Simulation summary

Ba3CaFe2O9 [P-3m1], In substituting for Fe, 1 in 4 by BLYP (remark: doubtful: it includes the strain energy of another functional's geometry) → ΔE_sub 1.98 eV
NbSn3S8, Ta_{Nb} in a sheet, site fraction 1/4 by rev-vdW-DF2 (remark: doubtful: it includes the strain energy of another functional's geometry) → ΔE_sub -0.40 eV
Sr4Ag [R-3m], Au_{Ag}, site fraction 1/7 by HSE → ΔE_sub -1.21 eV
In3Ga2P4As [Cm], Sn_{Ga} (site 2 of 2), site fraction 1/6 by r2SCAN+SOC (remark: doubtful: it includes the strain energy of another functional's geometry) → ΔE_sub 1.48 eV
NaMnBi [P4/nmm], Sn_{Bi}, site fraction 1/8 by MACE-MPA-0 (machine-learned potential) (remark: doubtful) → ΔE_sub 0.26 eV
YPt2Si [Pnma], Al_{Si}, site fraction 1/8 by HSE → ΔE_sub -0.07 eV
Li2ThTl2S4 [C2/m], Sb_{S} (next to 1 Li), site fraction 1/16 by GAM (remark: doubtful: it includes the strain energy of another functional's geometry) → ΔE_sub 3.21 eV
CsB3H3 [Fm-3m], Al_{B}, site fraction 1/24 by DFT-LDA (remark: doubtful: it includes the strain energy of another functional's geometry) → ΔE_sub 1.91 eV
Sr2PdNi3Ge4 [C222], As_{Ge} (site 1 of 3), site fraction 1/12 by r²SCAN → ΔE_sub -0.48 eV
La2PtPdP2 [P-6m2], Se_{P} (next to 3 Pd), site fraction 1/8 by optB86b-vdW (remark: doubtful: it includes the strain energy of another functional's geometry) → ΔE_sub -0.01 eV
YZnIn2 [P4/mmm], Sc substituting for Y, 1 in 8 by MACE-MPA-0 (machine-learned potential) → ΔE_sub 0.34 eV
Ir4PtAl5 [P4/mmm], Ge_{Al} (next to 8 Ir), site fraction 1/20 by PET-OMAD-S (machine-learned potential) → ΔE_sub 1.96 eV
niobium monosulfide [P3m1], In_{Nb}, site fraction 1/18 by r2SCAN+SOC (remark: doubtful: it includes the strain energy of another functional's geometry) → ΔE_sub 3.12 eV
Ti3SiN2 [P63/mmc], Ge substituting for Si, 1 in 8 by DFT-LDA (remark: doubtful: it includes the strain energy of another functional's geometry) → ΔE_sub 0.12 eV
CdHgSSe [Cm], As_{S} (site 1 of 4), site fraction 1/8 by r2SCAN+D3(BJ)-ATM (remark: doubtful: it includes the strain energy of another functional's geometry) → ΔE_sub 1.87 eV
Nb4AsP3 [Cm], Te_{As} (site 1 of 2), site fraction 1/4 by r2SCAN+SOC (remark: doubtful: it includes the strain energy of another functional's geometry) → ΔE_sub 1.48 eV